DFT results

compound  case  theory  remark  calculated band gap of the slab (before the kick) [eV]
surface formed when 0.8 O atoms per nm² are added to clean Ge(100) with p(2×2) dimer buckling  recoil ejection of O from the surface, topmost O, bonded to 2 Ge atoms of the slab, initial velocity along the outward normal, 1.28 nm² supercell, T = 0 K  r2SCAN  on a coarse k-mesh that may miss the band edges  0.55
rearranged amorphous InGaZnO₄ with OH, then modified by adding 3.4 HF per nm²  recoil ejection of Zn from the surface, θ = 0° kick along the outward normal to Zn, anchored by 3 Zn-O and 1 Zn-F bonds, 1.29 Å below the highest atom, 1.16 nm² cell, 0 K  r2SCAN  a learned potential made the glass; on a coarse k-mesh that may miss the band edges  2.04